First-principles data

Au$_4$K$_6$BrCl (I4/mmm, No. 139) | BEEF-vdW | average volume per atom 33.5 Å^3/atom
ZnSrBaAsSb (Pm, No. 6) | rev-vdW-DF2 | average volume per atom 33.5 Å^3/atom
LiBaN (I4mm, No. 107) | AM05 | effective mass of electrons 0.25 m₀
Ni$_2$Nb (Cmcm, No. 63) | r2SCAN meta-GGA | electronic density of states near the Fermi level (within about 0.4 eV) 0.585 states/eV per atom
Al$_2$Si$_2$S$_5$O (Cm, No. 8) | vdW-DF3-opt1 | calculated band gap 1.92 eV
KHIBr (P6$_3$mc, No. 186) | DFT (PBEsol) | bulk modulus 8 GPa
AuSi$_2$P$_3$ (Imm2, No. 44) | DFT (PBEsol) | isotropic shear modulus μ (Hill approximation) 45.37 GPa | Hill Young's modulus E$_H$ 118.7 GPa | Hill-averaged Poisson ratio 0.308 | polycrystalline longitudinal sound velocity 5.685 km s⁻¹ | polycrystalline transverse sound velocity 2.995 km s⁻¹ | θ$_D$ from the mean sound velocity 374.1 K
GeSi3 (P-4m2), +1.5% biaxial strain in the (001) plane, other dimensions held | sX-LDA | calculated minimum direct band gap 0.802 eV
Ta2NbSi2 (P4/mbm) | DFT-LDA | electronic density of states near the Fermi level (within about 0.2 eV) 0.607 states/eV per atom
CrB-type VB (Cmcm, No. 63), -2.4% uniaxial strain along [010], other dimensions held | PET-OMAD-S (machine-learned potential) | E$_{strain}$ 9.706 meV atom⁻¹ | stress along the uniaxial loading direction (positive for tension) -15.24 GPa
Ga$_3$BP$_4$ (P$\bar{4}$m2, No. 115) | HSE06 hybrid DFT | calculated minimum direct band gap 1.411 eV
MoAu3 (R-3m), on the lattice of MoPd3 | MACE-MPA-0 (machine-learned potential) | wavenumber of the lowest-lying optical phonon at the Brillouin zone centre (negative if imaginary) 63.98 cm⁻¹
LuH$_2$S$_2$Cl (P2$_1$/m, No. 11) | r2SCAN meta-GGA | mean separation ⟨d⟩ between lutetium and its 8 closest neighbors 2.790 angstrom
Al$_4$NAs$_3$ (Amm2, No. 38), +0.5% biaxial strain in the (001) plane | DFT (PBEsol) | average volume per atom 19.1 Å^3/atom
AlGa$_3$PSb$_3$ (Cm, No. 8), +2% biaxial strain in the (010) plane | r2SCAN meta-GGA | wavenumber of the lowest-lying optical phonon at the Brillouin zone centre (negative if imaginary) 53.64 cm⁻¹
IrSbTe (P2$_1$3, No. 198) | r2SCAN meta-GGA | wavenumber of the lowest-lying optical phonon at the Brillouin zone centre (negative if imaginary) 95.22 cm⁻¹ | direction-averaged lattice contribution to the thermal conductivity at 300 K 17.35 W m⁻¹ K⁻¹ | directionally averaged lattice thermal conductivity at 300 K without isotope scattering 18.04 W m⁻¹ K⁻¹
AlAgSc$_2$ (P4/mmm, No. 123) | r2SCAN meta-GGA | electronic density of states near the Fermi level (within about 0.2 eV) 0.599 states/eV per atom | average electron speed at the Fermi level 3.587 10⁵ m/s | isotropically averaged Drude plasma energy 3.892 eV | in-plane Drude plasma frequency 3.799 eV | Drude ħω_p (c-axis component) 4.071 eV | directionally averaged resistivity–mean free path product 15.46 10⁻¹⁶ Ω m²
Al$_2$GaInB$_2$Sb$_6$ (Cm, No. 8) | DFT (PBEsol) | calculated band gap 0.00 eV
NbRbO$_3$ (P4mm, No. 99) | sX-LDA | calculated minimum direct band gap 4.009 eV
ordered SnS$_{0.5}$Se$_{0.5}$ (I4$_1$/amd, No. 141) | B3PW91 | average volume per atom 26.1 Å^3/atom
Cd$_3$BeSe$_2$Te$_2$ (C2, No. 5) | HISS | calculated band gap 2.33 eV
AuMgCuZn (F-43m) | WC | electronic density of states near the Fermi level (within about 0.2 eV) 0.260 states/eV per atom | average electron speed at the Fermi level 12.66 10⁵ m/s
Bi$_3$Sb$_2$Se (P$\bar{3}$m1, No. 164) | r2SCAN meta-GGA | crystallographic density D$_x$ 8.516 g/cm3 | mean nearest-neighbour distance 3.125 angstrom | lattice parameter a 4.460 angstrom | lattice parameter c 10.74 angstrom | mean distance between the selenium site and the 6 closest atoms 3.113 angstrom
Sn$_2$V$_6$O (P$\bar{3}$m1, No. 164) | DFT (PBEsol) | elastic stiffness coefficient c$_{33}$ 349.4 GPa | elastic stiffness coefficient c$_{44}$ 85.41 GPa | Hill-averaged Poisson ratio 0.333 | polycrystalline longitudinal sound velocity 5.865 km s⁻¹ | polycrystalline transverse sound velocity 2.936 km s⁻¹ | θ$_D$ from the mean sound velocity 409.8 K
AgPt$_3$PdSr (R3m, No. 160) | WC | calculated band gap 0.00 eV
ordered AlAs$_{0.5}$Sb$_{0.5}$ (P3m1, No. 156), +1% biaxial strain in the (0001) plane | r2SCAN+rVV10 | E$_{strain}$ 2.299 meV atom⁻¹ | direction-averaged in-plane stress σ$_{ip}$ (positive for tension) 1.418 GPa
InCu$_2$AgS$_4$ (I$\bar{4}$2m, No. 121), on the lattice of AgCu2GaS4 | HSE06 hybrid DFT | electronic density of states near the Fermi level (within about 0.2 eV) 0.510 states/eV per atom
La$_4$Se$_3$SCl$_4$ (Pm, No. 6) | HISS+SOC | hole conductivity effective mass (directional harmonic mean) 0.678 m₀ | alloy formation enthalpy from the Pnma parent compounds LaSeCl and LaSCl 3.608 meV atom⁻¹
W$_3$Ta$_2$Zr (P2/m, No. 10) | MACE-MPA-0 (machine-learned potential) | bulk modulus 246 GPa
Pd$_2$CoAuAs$_2$ (P$\bar{4}$m2, No. 115) | r2SCAN meta-GGA | net magnetic moment μ 0.27 μB per atom
Sn$_2$Cd$_2$AsSb$_3$ (C2, No. 5), +1.5% uniaxial strain along [100] | B3LYP+SOC | E$_{strain}$ 1.231 meV atom⁻¹ | stress along the uniaxial loading direction (positive for tension) 0.780 GPa
Lu$_2$B (Fm$\bar{3}$m, No. 225) | DFT (PBEsol) (remark: without LO-TO splitting) | highest-frequency Γ mode without LO–TO splitting 368 cm⁻¹